DFT results

unsupported (101) nanosheet comprising 5 cationic layers of orthorhombic Pca21-HfO<sub>2</sub>, polar axis: c, adsorbates: none by r²SCAN on r²SCAN+rVV10 geometries (remark: not checked against measurements) -> parent-crystal ΔE vs. bulk monoclinic (P21/c) 61.7 meV per cation